DFT results

pseudomorphic monolayer of Pd on Cu(100) by r2SCAN+rVV10 (remark: the added element's arrangement is assumed) -> d-band center position of Pd in the first atomic layer, with EF as zero -2.25 eV
2 ML of pseudomorphic Pd on Ru(0001) by r2SCAN+rVV10 (remark: the added element's arrangement is assumed) -> d-band center position of Pd in the first atomic layer, with EF as zero -1.93 eV